CH3Cl on the Al-terminated (110) surface of Al3Ta by r2SCAN+rVV10//rev-vdW-DF2 (remark: the same calculation in rev-vdW-DF2 missed its lab check) → adsorbate binding energy (negative = attractive) -0.37 eV, reaction energy to form it from the gases CH4, HCl and H2 0.58 eV
SiCl4 on the clean wurtzite ZnO(10-10) surface, molecular adsorbate, areal density 0.75 nm⁻² by RPA+rSE@PBEsol//r2SCAN+rVV10 (remark: not checked against measurements; at best metastable, as a reacted form is lower in r2SCAN+rVV10) → electronic adsorption energy ΔE_ads, exothermic negative -0.67 eV
BuOH adsorbed on amorphous SiO2 with 2.1 OSiMe3 and 2.1 OH per nm², coverage 0.69 per nm², intact by ωB97M-V//r2SCAN+rVV10 (remark: not checked against measurements; distant slab atoms move, so it may depend on the cell's size; one small patch, and a learned potential made the glass; the surface is metastable, as it has a lower form) → electronic adsorption energy ΔE_ads, exothermic negative -0.97 eV
S adatom on clean W(110), 0.88/nm² coverage by r2SCAN+rVV10 (remark: this method missed its lab check) → electronic adsorption energy ΔE_ads, exothermic negative -6.59 eV
MgCp2 adsorbed on Si(100)-(2×1), with one NH2 and one H on each dimer, and every NH2 on the same side of the row, molecular adsorbate, areal density 0.85 nm⁻² by HSE06-D3//r2SCAN+rVV10 (remark: not checked against measurements; partly dissociated, with a bond stretched by over 18%) → electronic adsorption energy ΔE_ads, exothermic negative -1.07 eV
Rh(EtCp)(cod) adsorbed on Rh(211), cod: 1,5-cyclooctadiene by r2SCAN+rVV10//rev-vdW-DF2 (remark: the same calculation in rev-vdW-DF2 missed its lab check; some starts fell apart, so it may be short-lived; the slab's lower magnetic state isn't used) → adsorbate binding energy (negative = attractive) -3.89 eV, formation energy, ΔE_form, using solid Rh, CH4 gas and H2 gas as references 12.97 eV
BuSH adsorbed on fluorinated monoclinic HfO2(-111), with 18.3 F per nm², molecular adsorbate, areal density 0.76 nm⁻² by ωB97M-V//r2SCAN+rVV10 (remark: not checked against measurements; the surface is metastable, as it has a lower form; a bond of the surface opens) → electronic adsorption energy ΔE_ads, exothermic negative -1.03 eV
Al(acac)I2 adsorbed on Al/Co-terminated CoAl(110), acac: acetylacetonate by rev-vdW-DF2 (remark: this method missed its lab check; an adsorbate has partly split; some starts fell apart, so it may be short-lived) → adsorbate binding energy (negative = attractive) -3.38 eV, E_f [Al(s)/CH4(g)/H2O(g)/HI(g)/H2(g) references] -1.97 eV
SiI3OC(CH3)(CHC(CH3)(O)) adsorbed on Si-terminated PtSi(011) (axes b < a < c) by rev-vdW-DF2 (remark: this method missed its lab check; a lower, chelated state may have been missed) → adsorbate binding energy (negative = attractive) -2.74 eV, ΔE_form against gas-phase CH4, H2O, SiH4, HI and H2 0.17 eV
Si2H6 adsorbed on the (010) surface of NiSi with mixed Ni/Si termination (lattice parameters b < a < c) by RPBE//rev-vdW-DF2 (remark: the same calculation in rev-vdW-DF2 missed its lab check) → adsorbate binding energy (negative = attractive) -0.16 eV, E_f (vs. SiH4(g), H2(g)) -0.04 eV
SiMe3(NHSiMe3) adsorbed on hydroxylated monoclinic ZrO2(-111), with 4.5 bridging OH per nm², molecular adsorbate, areal density 0.75 nm⁻² by ωB97M-V//r2SCAN+rVV10 (remark: not checked against measurements; a bond of the surface opens) → electronic adsorption energy ΔE_ads, exothermic negative -1.25 eV
TiI4 adsorbed on fluorinated α-Al2O3(0001), with 15.3 bridging F per nm², coverage 0.73 per nm², intact by r2SCAN+rVV10 (remark: not checked against measurements) → electronic adsorption energy ΔE_ads, exothermic negative -0.45 eV
ZrCl4 adsorbed on amorphous InGaZnO4 with 6.9 OH per nm², coverage 0.86 per nm², intact by ωB97M-V//r2SCAN+rVV10 (remark: not checked against measurements; one small patch, and a learned potential made the glass; the surface is metastable, as it has a lower form; a bond of the surface opens) → electronic adsorption energy ΔE_ads, exothermic negative -3.09 eV
SiHMe3 adsorbed on bare TiN(111), ending in Ti, molecular adsorbate, areal density 1.08 nm⁻² by rev-vdW-DF2 (remark: the same calculation in r2SCAN+rVV10 missed its lab check; at best metastable, as a reacted form is lower in r2SCAN+rVV10) → electronic adsorption energy ΔE_ads, exothermic negative -1.05 eV
HF adsorbed on Pt(111) by rev-vdW-DF2 (remark: this method missed its lab check) → adsorbate binding energy (negative = attractive) -0.17 eV
atomic F adsorbed on Ru(0001) precovered with 23.6 B per nm², 1.02 nm² cell by optB88-vdW//rev-vdW-DF2 (remark: the same calculation in rev-vdW-DF2 missed its lab check on clean surfaces; the surface itself rearranges; the layer rearranges into a lower form than its reference; the search may have missed a lower arrangement of the layer) → adsorbate binding energy (negative = attractive) -5.13 eV, ΔE_ads relative to the clean surface (positive = weaker adsorption) -0.87 eV
CH3NH2 adsorbed on Si-terminated NiSi2(111) by rev-vdW-DF2 (remark: this method missed its lab check) → adsorbate binding energy (negative = attractive) -1.08 eV, reaction energy to form it from the gases CH4, NH3 and H2 -0.04 eV
Al(CH3CH(CH2)CH3)2(EtCp) adsorbed on Al-terminated RuAl(100) by r2SCAN+rVV10//rev-vdW-DF2 (remark: the same calculation in rev-vdW-DF2 missed its lab check) → adsorbate binding energy (negative = attractive) -1.87 eV, formation energy, ΔE_form, using solid Al, CH4 gas and H2 gas as references 11.68 eV
HCl on the Si-terminated (110) surface of Mo3Si by RPBE//rev-vdW-DF2 (remark: the same calculation in rev-vdW-DF2 missed its lab check) → adsorbate binding energy (negative = attractive) 0.12 eV
otherwise bare AlN(10-10) slab with adsorbed acetic acid, molecular adsorbate, areal density 1.08 nm⁻² by r2SCAN+rVV10 (remark: not checked against measurements; at best metastable, as a reacted form is lower in r2SCAN+rVV10) → electronic adsorption energy ΔE_ads, exothermic negative -2.29 eV
Al(CH3)2Cl on chlorine-covered, Al-terminated θ-CuAl2(001) (Cl coverage 8.2 nm⁻²), cell cross-section 1.46 nm^2 by r2SCAN+rVV10//rev-vdW-DF2 (remark: the same calculation in rev-vdW-DF2 missed its lab check on clean surfaces; the surface itself rearranges) → adsorbate binding energy (negative = attractive) -0.42 eV
SiMe3(NMe2) adsorbed on Ge(100)-(2×1), with one OH and one H on each dimer, and every OH on the same side of the row, molecular adsorbate, areal density 0.78 nm⁻² by rev-vdW-DF2//r2SCAN+rVV10 (remark: not checked against measurements) → electronic adsorption energy ΔE_ads, exothermic negative -0.82 eV
O adatom on clean β-Si3N4(10-10), 0.76/nm² coverage by ωB97M-V//r2SCAN+rVV10 (remark: not checked against measurements; a bond of the surface opens) → electronic adsorption energy ΔE_ads, exothermic negative -5.78 eV, adsorption energy relative to ½ O2 -3.11 eV
adsorbed CH3Cl on the Ru/Si-terminated (110) surface of CsCl-type RuSi by optB88-vdW//rev-vdW-DF2 (remark: the same calculation in rev-vdW-DF2 missed its lab check) → adsorbate binding energy (negative = attractive) -0.49 eV, reaction energy to form it from the gases CH4, HCl and H2 0.33 eV